Ca3BN3 (P4/mmm) was studied in HSE06@PBE, where its theoretical lowest direct bandgap equals 1.603 eV.

Within PBEsol, BiRu₂AsO₆ (R3) is found to have an a of 5.624 angstrom and a unit cell dimension c of 12.64 angstrom.